Computed values

Q: What does DFT (r2SCAN) give for MoV2Ti4 (R-3m)?
A: The logarithmic volume derivative of the magnetic moment is 1.93 and the bulk modulus of elasticity is 128 GPa.

Q: What does DFT (r2SCAN) give for HfTa2C2 (Immm)?
A: The K0 is 229 GPa.